We ran transition-state theory on rev-vdW-DF2//r2SCAN+rVV10 on phenylphosphonic acid adsorbed on Ru(0001) (clean surface) (surface cell area 1.01 nm², p = 10 Pa) (remark: this method missed its lab check on desorption) and found that its log10 θeq of the intact molecule at 250 °C, neglecting reactions is 0.0.
We ran binary-encounter-Bethe (BEB) theory on Hartree-Fock orbitals with an ωB97M-V threshold on gaseous CrO2F2 (name: difluorodioxochromium) (remark: not checked against measurements; its ionization threshold is unsure; Hartree-Fock's electronic state may differ from DFT's) and found that its peak electron-impact total ionization cross section (TICS) is 6.76 Å² and its incident electron energy at maximum ionization cross section is 120 eV.